formula	space group	system	method	remark	result
titanium vanadium molybdenum carbide (Ti₃VMoC₅)	No. 8	-	rMS-RPBEl	-	average DOS within approximately ±0.4 eV of the Fermi level 0.347 states/eV per atom
Ti₂W₁₀Al₃Cu intermetallic	No. 42	-	r2SCAN meta-GGA	-	average DOS within approximately ±0.4 eV of the Fermi level 0.744 states/eV per atom; mixing enthalpy with respect to P4̄m2 TiW₅Al₂ and P4̄m2 TiW₅Cu₂ 17.05 meV/atom
Y5PtSe4	Fmmm	P substituting for Se (site 1 of 2), 1 in 12	BEEF-vdW	-	average DOS within approximately ±0.4 eV of the Fermi level 0.566 states/eV per atom
V₃Ag₂S₆Te	No. 189	Zn replacing Ag (Zn_Ag), 1 in 6	GGA-PBEsol	-	ΔE_sub -0.26 eV
tantalum niobium manganese boride (TaNbMnB₄)	No. 44	Sn replacing Ta (Sn_Ta), 1 in 5	GGA-PBEsol	-	average DOS within approximately ±0.4 eV of the Fermi level 0.327 states/eV per atom; spin polarisation in the vicinity of the Fermi level 0.62 %; total magnetization of the cell 10.18 μ_B; max. atomic spin moment ms 2.065 μ_B
SrCa2MgAu4	R-3m	Ag substituting for Mg, 1 in 4	HSE06 hybrid DFT	-	average DOS within approximately ±0.4 eV of the Fermi level 0.411 states/eV per atom
BeZn2Se2Te	P3m1	(11-20) surface, 4.0 Å film	HSE06 hybrid DFT	-	ionization energy 6.38 eV
gallium aluminum arsenide (Ga₂Al₃As₅)	No. 5	neutral vacant Al site (Vac_Al) (site 1 of 2), 40-atom cell	PBE0	doubtful: the moment doesn't fit the electron count, so bands are partly filled on this k-mesh	theoretical widest gap in the density of states around EF 1.296 eV; theoretical E_gap (HOMO-LUMO) 0.000 eV; total magnetization of the cell 1.5 μ_B; max. atomic spin moment ms 0.311 μ_B
Ti3VS8	Immm	-	MACE-MPA-0 (machine-learned potential)	doubtful: the cell and its end members may not have kept one structure	mixing enthalpy with respect to P42/mnm TiS₂ and P42/mnm VS₂ 14.40 meV/atom
lead titanium tin oxide (Pb₂TiSnO₆)	No. 146	neutral vacant Pb site (Vac_Pb) (site 1 of 2), 30-atom cell, from the pure elements	MACE-MPA-0 (machine-learned potential)	-	defect formation energy 4.58 eV
InSiTe₃	No. 162	Bi replacing In (Bi_In), 1 in 6	vdW-DF	doubtful: it includes the strain energy of another functional's geometry	ΔE_sub 0.17 eV
MgLaSn intermetallic	No. 194	neutral Mg on the Sn site (Mg_Sn), 36-atom cell	HSE06 hybrid DFT	-	average DOS within approximately ±0.4 eV of the Fermi level 0.444 states/eV per atom
fcc iron	-	Ge at a substitutional site (Ge_Fe), 1 in 27	r2SCAN meta-GGA	-	ΔE_sub -0.45 eV
silver cadmium indium selenide (AgCd₂InSe₄)	No. 121	-	HSE06 hybrid DFT	-	theoretical widest gap in the density of states around EF 1.181 eV; theoretical E_gap (HOMO-LUMO) 1.181 eV
titanium rhodium arsenide (TiRhAs)	No. 62	Mn replacing Ti (Mn_Ti), 1 in 8	HISS	doubtful: the cells may be in different spin or electronic states, so their differences needn't come from the stated change	average DOS within approximately ±0.4 eV of the Fermi level 0.221 states/eV per atom; spin polarisation in the vicinity of the Fermi level 22.97 %; total magnetization of the cell 2.998 μ_B
VPt₄ intermetallic	No. 87	-	HSE06 hybrid DFT	-	average DOS within approximately ±0.2 eV of the Fermi level 0.809 states/eV per atom
Ba₂SrCa intermetallic	No. 99	(110)-oriented surface, 10.1 Å film	WC	-	WF 1.04 eV
Pb₃Se₂Te	No. 10	neutral vacant Se site (Vac_Se) (site 3 of 3), 24-atom cell	r2SCAN meta-GGA	-	average nearest-neighbor outward relaxation at the defect site -0.100 Å; largest host-atom relaxation distance 0.116 Å
Sr₄Mg₃Zn₂ intermetallic	-	slab cut parallel to the (110) plane, about 8 Å thick (on the ordered crystal's own axes)	mBEEF	-	WF 2.72 eV
hafnium niobium titanium carbide (Hf₂Nb₂Ti₃C₇)	No. 166	Zr replacing Hf (Zr_Hf), 25% Zr	N12	-	average DOS within approximately ±0.4 eV of the Fermi level 0.234 states/eV per atom
Cu2SiTe3	Cm	neutral Si-on-Te antisite (next to 2 Cu and 2 Si), 30-atom cell	AM05	-	average DOS within approximately ±0.4 eV of the Fermi level 0.290 states/eV per atom
Ti2MoAu	Fm-3m	(110) surface, 11.1 Å film	GGA-PBEsol	-	average DOS within approximately ±0.2 eV of the Fermi level 0.840 states/eV per atom
NiAu2CuSn2	Immm	-	HSE06 hybrid DFT	-	average DOS within approximately ±0.2 eV of the Fermi level 0.319 states/eV per atom
Zr₂Hf₂S₅Se₃	No. 156	neutral interstitial Li (Liᵢ), 36-atom cell	r2SCAN+D3(BJ)	doubtful	total magnetization of the cell 0.199 μ_B; max. atomic spin moment ms 0.026 μ_B